Computed values

InSbTe3 in R3m, two-dimensional crystal, 3-layer | PBE+D3(BJ) (remark: doubtful) | electron work function 5.1 eV
Fe2CoNi in P4/mmm, (110)-oriented surface, 6.0 Å slab | r2SCAN | electron work function 4.9 eV
AuCuSn2 in P-6m2, (11-20) surface, 6.3 Å film | r2SCAN | electron work function 4.3 eV
tetrataenite (NiFe), (110)-oriented surface, 10.5 Å slab | r2SCAN | electron work function 4.6 eV
CoCuSn2 in P-3m1, (11-20)-oriented surface, 8.0 Å slab | r2SCAN | electron work function 4.5 eV
fluorite-type AuIn2, (110)-oriented surface, 9.2 Å slab | r2SCAN | electron work function 4.3 eV
HfTiSi4 in Amm2, (010) surface, 7.2 Å film | LDA | electron work function 4.7 eV
CoNiGe2 in Pmc2_1, (010)-oriented surface, 17.6 Å slab | PBEsol | electron work function 4.5 eV
RhPt in R-3m, (11-20)-oriented surface, 9.7 Å slab | PBE | electron work function 5.0 eV
L12 NbZn3, (111)-oriented surface, 4.5 Å slab | r2SCAN | electron work function 4.3 eV
rutile VO2 in P42/mnm, (001) surface, 4.3 Å film | vdW-DF2 | electron work function 5.3 eV [measured: VO2 (P21/c): work function = 4.81 eV]
Ni3Fe in Pmmn, (100)-oriented surface, 8.0 Å slab | PW91 | electron work function 4.9 eV
Pt2Ni3, (100) slab, parent-cubic {211} orientation, thickness of about 8 Å, with replacement of the outermost platinum by palladium | LDA | electron work function 5.2 eV
niobium disulfide (NbS2) in P6_3mc, two-dimensional crystal, 1-layer slab | PBEsol | electron work function 5.3 eV
SrVN2 in P2_1/c, (010)-oriented surface, 11.0 Å slab | PBE | electron work function 2.8 eV
ZrSSe, antimony at the sulfur position in a sheet, substitution level 1/12 | PBEsol (remark: doubtful) | electron work function 5.7 eV
niobium arsenide (NbAs) in I4_1md, (100)-oriented surface, 8.6 Å slab | rSCAN | electron work function 4.8 eV
MoIr in P-6m2, (11-20)-oriented surface, 8.3 Å slab | PBEsol | electron work function 4.6 eV
NbSiAs in P4/nmm, (100)-oriented surface, 8.8 Å slab | PBE | electron work function 4.5 eV
Co3Cu2 in Immm, (001)-oriented surface, 19.0 Å slab | PBE | electron work function 4.5 eV
Ag2Cd in Immm, (001) surface, 9.0 Å film | optB88-vdW | electron work function 4.5 eV
FeCoB2 in Pmn21, (100) surface, 7.5 Å film | WC | electron work function 4.9 eV
ZrTiSe4 in P2/m, sheet, 4 layers | LDA | electron work function 5.6 eV
NbSSe in P6_3mc, two-dimensional crystal, 3-layer | PBE+D3(BJ) (remark: doubtful) | electron work function 5.9 eV
In2GaSeS3 in P3m1, sheet, 2 layers | rev-vdW-DF2 (remark: doubtful) | electron work function 4.7 eV
Hf2Au in I4/mmm, (001)-oriented surface, 5.8 Å slab | PBEsol | electron work function 4.0 eV
GeP, neutral P vacancy (site 3 of 3) in a sheet, 36-atom cell | PBE | electron work function 5.2 eV
CoNiGeSi in P21, (100) surface, 9.0 Å film | PBEsol | electron work function 4.8 eV
InGa3C3 in P-6m2, (11-20) surface, 8.6 Å film | WC | electron work function 4.3 eV
TiCoCu2 in Pmmm, (110)-oriented surface, 6.5 Å slab | revPBE (remark: doubtful) | electron work function 4.2 eV
PdRu3 in Pm-3m, (111)-oriented surface, 4.4 Å slab | PBE | electron work function 5.1 eV
HfZrN2 in Pmmn, (100)-oriented surface, 7.9 Å slab | PBEsol | electron work function 3.9 eV